Simulation summary

Na4Cd3(CO3)4(OH)2 (P21/c) by r²SCAN+rVV10 → effective mass of electrons 0.67 m_0
monoclinic Sr2Zn3(PO4)2(TeO3)2 (P2_1/c) by r²SCAN → effective mass of electrons 1.50 m_0
rhombohedral KEuBr3 (R-3) by r²SCAN+rVV10 → effective mass of electrons 0.38 m_0
CsAgUSe3 (Cmcm) by r²SCAN+rVV10 → effective mass of electrons 5.30 m_0
monoclinic Th(SeO3)(SeO4) (P2_1/c) by r²SCAN → effective mass of electrons 4.60 m_0
BaIr4In2Sn4 (I-42m) by r²SCAN → effective mass of electrons 0.69 m_0
orthorhombic LiCuUS4 (Imm2) by r²SCAN → effective mass of electrons 4.90 m_0
(HCl)2(Br2) (P-1) by r²SCAN+rVV10 → effective mass of electrons 2.20 m_0
cubic Rb2MnCl6 (Fm-3m) by r²SCAN+U+rVV10 → effective mass of electrons 1.30 m_0
tetragonal Rb2CaEuBi2 (P-4m2) by r²SCAN+rVV10 → effective mass of electrons 0.30 m_0
AgSbSCl2 (Cmcm) by r²SCAN+rVV10 → effective mass of electrons 0.37 m_0
orthorhombic Cu2SiO3 (Cmc2_1) by r²SCAN → effective mass of electrons 0.77 m_0
rhombohedral AuOF (R-3) by r²SCAN → effective mass of electrons 2.10 m_0
orthorhombic CsSr2NpO5 (Immm) by r²SCAN → effective mass of electrons 30.00 m_0
orthorhombic Li2TaN2F (Pmmn) by r²SCAN → effective mass of electrons 0.69 m_0
Pd2Cm2O7 (Fd-3m) by r²SCAN → effective mass of electrons 0.91 m_0
tetragonal CdCrPa2O8 (I-4) by r²SCAN → effective mass of electrons 7.60 m_0
triclinic C7H7NS4W (P-1) by r²SCAN+rVV10 → effective mass of electrons 3.20 m_0
tetragonal Ag2ScGaS4 (I-4) by r²SCAN → effective mass of electrons 1.10 m_0
trigonal FrPbBiCl6 (P312) by r²SCAN+rVV10 → effective mass of electrons 0.86 m_0
trigonal KHgInCl6 (P-31c) by r²SCAN+rVV10 → effective mass of electrons 0.66 m_0
triclinic C7H7IN2O3 (P-1) by r²SCAN+rVV10 → effective mass of electrons 3.50 m_0
rhombohedral C21H30AuF6Sb (R3) by r²SCAN+rVV10 → effective mass of electrons 3.10 m_0
PtTeSe4 (C2/m) by r²SCAN+rVV10 → effective mass of electrons 0.34 m_0
YbPuO4 (R-3m) by r²SCAN → effective mass of electrons 16.00 m_0
trigonal RbCrSnCl6 (P312) by r²SCAN+U+rVV10 → effective mass of electrons 17.00 m_0
monoclinic TmMoO4 (C2/c) by r²SCAN+U → effective mass of electrons 1.30 m_0
Tl2ThTe3 (C2/m) by r²SCAN+rVV10 → effective mass of electrons 1.90 m_0
monoclinic SrCuZnF6 (C2) by r²SCAN → effective mass of electrons 32.00 m_0
tetragonal CaCd2F6 (P4_2/mnm) by r²SCAN → effective mass of electrons 0.54 m_0
ScAlCl6 (C2) by r²SCAN+rVV10 → effective mass of electrons 6.10 m_0
monoclinic Rb3LiCu2Cl8 (C2/m) by r²SCAN+rVV10 → effective mass of electrons 5.80 m_0